Computed values

an O vacancy in amorphous In-Ga-Zn oxide (In:Ga:Zn = 2:1:1), 171-atom sample no. 5 | DD-PBE0 (remark: a learned potential made the glass; not checked against measurements) | long-range diffusion barrier relative to the most stable site, q = +2 1.48 eV